According to r2SCAN meta-GGA, In₂IrSr₂ in C2/m has a DOS at EF of 0.56 per eV per atom.
According to r2SCAN+U, MnCaBa₂O₆ in C2/c has a magnetisation μ0M of 0.41 T and a degree of spin polarisation at the Fermi energy of -100 %.
According to r2SCAN+rVV10, PuY₂Tl₃Te₆ in C2/m has a Pu spin moment magnitude (with SOC) of 4.81 Bohr magnetons.
At the r2SCAN+U level, Pu₃NiCs₂O₁₂ in P1̄ shows an average Bader volume of Cs of 38.4 Å^3, an average Bader volume of Ni of 8.5 Å^3, an average Bader volume of Pu of 13.5 Å^3 and an average Bader volume of O of 15.2 Å^3.
According to r2SCAN with spin–orbit coupling, RbCsH₂Cl₄ in I422 has a VB spin splitting of 0.00 meV and a spin-splitting energy ΔE (CB) of 0.00 meV.
At the r2SCAN meta-GGA level, Ni3Ti-type Pd₃Zr shows a CIELAB lightness L* of 82, a CIELAB a* (+ red, − green) of -3, a b* (CIELAB color) of -1 and a C* value in CIELAB color space of 3.
According to r2SCAN meta-GGA, Ti₅O in C2/c has a G-modulus of 34.6 GPa, a Young's modulus of elasticity of 96.1 GPa, a Poisson's coefficient ν of 0.39, a crystal density of 4.75 g/cm³, a bulk modulus B of 144 GPa and a universal elastic anisotropy (AU) of 28.
At the r2SCAN+rVV10 level, In₂BiSbTe₄ in P2/m shows a Sb quadrupolar coupling constant CQ (absolute value) of 16.6 MHz and a highest-frequency Sb NQR line of 4.91 MHz.
According to r2SCAN+rVV10, InLi₂I₃ in C2/m has a minimum lithium–iodine bond distance d_min of 2.73 Å and a minimum indium–iodine bond distance d_min of 3.27 Å.
According to r2SCAN meta-GGA, Co₂MnY₂ in Immm has a volume of 18.8 Å³/atom.
According to r2SCAN meta-GGA, Sc2TaRu3 in P4/mmm has a calculated band gap Eg of 0.00 eV.
According to r2SCAN meta-GGA, SnZr₂Sb₂ in P4/mbm has a calculated band gap Eg of 0.00 eV.